SrFeAuP (P4/nmm)
functional: r2SCAN
average on-site plus induced spin moment μs per Fe: 2.59 Bohr magnetons